Formula  Symmetry  Case  Method  Remark  Result
I2Br  C2  -  HSE06+D3  doubtful: it relaxed to a cell whose proportions differ from the given one's by over 8%  calculated E_g (direct) 2.556 eV; directional harmonic mean hole mass ⟨1/m_h*⟩⁻¹ 1.517 m_0
Cd2Al2Se3Te2  P-3m1  -  HSE06+D3  -  calculated E_g (direct) 1.883 eV
carbon dioxide (CO2)  P42/mnm  at 4 GPa  GW (G0W0 from r²SCAN)  -  calculated E_g (direct) 11.35 eV
BiSb3P4Te4  P1  -  HSE06+D3(BJ)  -  calculated E_g (direct) 0.870 eV
pentafluorophenylsilver (AgC6F5)  Cmcm  -  PBEsol+D3(BJ)  -  calculated E_g (direct) 3.356 eV
rhodochrosite (MnCO3)  R-3c  +2% uniaxial strain along [0001], other dimensions held  mBJ  -  calculated E_g (direct) 4.667 eV
selenium dioxide (SeO2)  I41/amd  -  HSE06+D3(BJ)  -  calculated E_g (direct) 1.008 eV
LaSiO  R-3m  -  evGW0@PBEsol  -  calculated E_g (direct) 1.370 eV; median of the optical transition energies 4.144 eV